Task: estimate the ωB97X-D3(BJ) result for the prereaction complex for gas-phase formation of AlFI2 and HF from AlF2I and HI by protonolysis (multiplicity: singlet).
Answer: d(Al–F) for the bond broken by the reaction 1.65 Å, aluminum-fluorine bond order from Mayer analysis for the bond that the reaction breaks 1.10, d(H–I) for the bond broken by the reaction 1.61 Å, hydrogen-iodine bond order from Mayer analysis for the bond that the reaction breaks 0.96, r(Al–I) for the bond made in the reaction 2.76 Å and MBO of the Al–I bond that forms in the reaction 0.44

Q: What does ωB97X-D3(BJ) give for the entrance-channel complex of the gas-phase WH2F4 + AlH3 → WH3F3 + AlH2F exchange reaction (multiplicity: singlet)?
A: The r(Al–F) for the bond made in the reaction is 3.00 Å and the MBO of the Al–F bond that forms in the reaction is 0.00.

Q: What does ωB97X-D3(BJ) give for the TS of the ligand exchange AlF3(g) + SiH(CH3)3(g) → AlHF2(g) + SiF(CH3)3(g) (singlet PES)?
A: The length of the Al-F bond being cleaved is 1.75 Å, the breaking-bond Al-F MBO is 0.71, the length of the Si-H bond being cleaved is 1.82 Å, the breaking-bond Si-H MBO is 0.39, the forming Al–H bond length is 1.64 Å and the Mayer bond index for the forming Al-H bond is 0.56.